Computed values

Calculations on a neutral N interstitial in D019 WCo3 (P63/mmc) (24-atom cell) with DFT-PBEsol yield a maximum atomic displacement in the host lattice of 0.188 Å.

Calculations on neutral Cu at an interstitial site in monoclinic GeSi2 (C2/m) (36-atom cell) with DFT-PBE yield a maximum atomic displacement in the host lattice of 0.074 Å.